| compound | symmetry | method | result |
|---|---|---|---|
| ScTe4 | P4/mcc | r²SCAN+rVV10 | formation energy per atom -0.65 eV atom⁻¹ |
| K2VH2F8 | P2_1/c | r²SCAN+U | VB1–VB2 splitting in the spin channel of the VBM 0.00 eV; energy offset to the valence-band maximum of the other spin channel 2.59 eV |
| CaPu(PO4)2 | C2/m | r2SCAN meta-GGA | calculated min. direct gap 1.31 eV |
| La5Bi4Sb | I4/m | r²SCAN+rVV10 | Sb NQCC (absolute value) 10.5 MHz; highest Sb NQR frequency 3.16 MHz |